Calculated properties

Ba3Cr2O8 (Cc)
functional: r2SCAN+U
pressure coefficient of the band gap dE_g/dP: -3.7 meV/GPa
calculated volume deformation potential of the band gap a_V: 0.29 eV
calculated derivative of the smallest direct gap with respect to ln V: 0.22 eV
logarithmic volume derivative of the magnetic moment: 0.14
bulk modulus: 77.8 GPa

La2Pt2O7 (Fd-3m)
functional: r2SCAN
pressure coefficient of the band gap dE_g/dP: 11.9 meV/GPa
calculated volume deformation potential of the band gap a_V: -2.29 eV
calculated derivative of the smallest direct gap with respect to ln V: -3.06 eV
bulk modulus: 192 GPa